Calculated properties

| compound | system | functional | remark | distance from O to its nearest bonded Zn neighbour [Å] | maximum O–Zn bond length [Å] | O(surface)-Ga(adsorbate) bond distance [Å] |
|---|---|---|---|---|---|---|
| hydroxylated (0001) slab of wurtzite ZnO (bridging OH: 5.6 nm⁻²) | surface O atom (bonded to 2 Zn, and to Ga of the adsorbate; 0.2 Å above the adsorbate-free surface's top heavy atom) beside the adsorbed product of the step O-H* + GaCl3 → O-GaCl2* + HCl, coverage = 0.92/nm2 | r²SCAN+rVV10 | the slab has an unscreened polarization field; the product may have lower forms | 1.97 | 2.21 | 1.77 |